DFT results

rVV10 gives cubic carbon diselenide [Pa-3] (at 3 gigapascals) an enthalpy with the P42/mnm phase taken as zero of -16.00 meV atom⁻¹.